Computed values

[rev-vdW-DF2] adlayer of Cp on Hf/N-terminated HfN(100), simulation cell of 1.03 nm² in the surface plane (remark: not checked against measurements): mean formation energy per adsorbate (1.0 per nm², against CH4(g) and H2(g)) = 4.03 eV, mean formation energy per adsorbate (1.9 per nm², against CH4(g) and H2(g)) = 3.99 eV
[RPBE + transition-state theory with r2SCAN vibrations] PdSi (palladium monosilicide) in Pnma, exactly stoichiometric (remark: the same calculation in r2SCAN missed its lab check on diffusion in compounds; a lower path may exist): Arrhenius activation energy at 300 °C of the net-transport (not tracer) diffusivity of whole formula units (along b) = 2.10 eV, log10 of the net-transport (not tracer) diffusivity of whole formula units in cm²/s at 100 °C (along b) = -29.7, log10 of the net-transport (not tracer) diffusivity of whole formula units in cm²/s at 300 °C (along b) = -19.8, log10 of the net-transport (not tracer) diffusivity of whole formula units in cm²/s at 400 °C (along b) = -17.1